hafnium diboride (HfB2) (P6/mmm, hexagonal), vacancy-mediated migration of silicon, Hf-site species + V_Hf pair, chemical-potential range cut off by elemental precipitation or spontaneous vacancies, stability against other compounds not imposed / RPBE on r2SCAN geometries (remark: the same calculation in r2SCAN missed its lab check; may not be converged with the cell's size; diffusion in real samples may be far faster) / diffusion activation energy at the equilibrium vacancy concentration under Hf-rich conditions: 7.91 eV / diffusion activation energy at the equilibrium vacancy concentration under B-rich conditions: 4.98 eV
hafnium(IV) carbide (HfC) (Fm-3m, cubic), vacancy-mediated migration of iron, C-site species + V_C pair, chemical-potential range cut off by elemental precipitation or spontaneous vacancies, stability against other compounds not imposed / optB86b-vdW on r2SCAN geometries (remark: the same calculation in r2SCAN missed its lab check; diffusion in real samples may be far faster) / diffusion activation energy at the equilibrium vacancy concentration under Hf-rich conditions: 2.18 eV / diffusion activation energy at the equilibrium vacancy concentration under C-rich conditions: 3.60 eV
zirconium (Zr) (P63/mmc, hexagonal), vacancy-mediated migration of antimony, substitutional on the Zr site, paired with V_Zr / RPBE on r2SCAN geometries (remark: the same calculation in r2SCAN missed its lab check on differences between solutes) / diffusion activation energy at the equilibrium vacancy concentration: 2.78 eV / activation energy for diffusion with a frozen-in vacancy concentration: 0.72 eV
trinickel silicide (Ni3Si) (Pm-3m, cubic), vacancy-mediated migration of cadmium, Ni-site species + V_Ni pair, chemical-potential range cut off by elemental precipitation or spontaneous vacancies, stability against other compounds not imposed / r²SCAN (remark: this method missed its lab check; an upper bound; diffusion in real samples may be far faster) / diffusion activation energy at the equilibrium vacancy concentration under Ni-rich conditions: 2.40 eV / diffusion activation energy at the equilibrium vacancy concentration under Si-rich conditions: 1.82 eV
dinickel silicide (Ni2Si) (Pnma, orthorhombic), vacancy-mediated migration of yttrium, Ni-substitutional, in a pair with V_Ni, axes chosen so that c > a > b, rich limits at Δμi = 0 or zero vacancy formation energy, whichever is reached first, without other compounds / optB86b-vdW on r2SCAN geometries (remark: the same calculation in r2SCAN missed its lab check; an upper bound; diffusion in real samples may be far faster) / diffusion activation energy at the equilibrium vacancy concentration under Ni-rich conditions: 2.18 eV / diffusion activation energy at the equilibrium vacancy concentration under Si-rich conditions: 1.37 eV
tungsten monocarbide (WC) (P-6m2, hexagonal), vacancy-mediated migration of iridium, W-site species + V_W pair, chemical-potential range cut off by elemental precipitation or spontaneous vacancies, stability against other compounds not imposed / RPBE on r2SCAN geometries (remark: the same calculation in r2SCAN missed its lab check; diffusion in real samples may be far faster) / diffusion activation energy at the equilibrium vacancy concentration under W-rich conditions: 9.46 eV / diffusion activation energy at the equilibrium vacancy concentration under C-rich conditions: 9.06 eV
gold dialuminide (AuAl2) (Fm-3m, cubic), vacancy-mediated migration of magnesium, Al-site species + V_Al pair, chemical-potential range cut off by elemental precipitation or spontaneous vacancies, stability against other compounds not imposed / RPBE on r2SCAN geometries (remark: the same calculation in r2SCAN missed its lab check; diffusion in real samples may be far faster) / diffusion activation energy at the equilibrium vacancy concentration under Au-rich conditions: 1.74 eV / diffusion activation energy at the equilibrium vacancy concentration under Al-rich conditions: 2.37 eV
hafnium metal (Hf) (P63/mmc, hexagonal), vacancy-mediated migration of magnesium, substitutional on the Hf site, paired with V_Hf / PBEsol on r2SCAN geometries (remark: the same calculation in r2SCAN missed its lab check on differences between solutes) / diffusion activation energy at the equilibrium vacancy concentration: 3.22 eV / activation energy for diffusion with a frozen-in vacancy concentration: 0.87 eV